DFT results

DFT-HSE06 predicts that substitutional Sn on an Ga site near the amorphous HfO2/amorphous InGa3Zn2O8 interface (1.2 Å into the a-InGa3Zn2O8 from interface 1) (remark: one site in one model; shallow levels aren't counted; includes a wider rearrangement of the stack) has a thermodynamically stable charge state for all Fermi levels in the gap of amorphous InGa3Zn2O8 of 1 e.
DFT-r2SCAN gives interstitial gallium near the interface between amorphous Al2O3 and the underlying amorphous InGa3Zn2O8 (2.3 Å into the amorphous InGa3Zn2O8 from interface 1, bonded to 4 O at charge +3) (remark: one site in one model; shallow levels aren't counted; includes a wider rearrangement of the stack) a thermodynamically stable charge state for all Fermi levels in the gap of amorphous InGa3Zn2O8 of 3 e.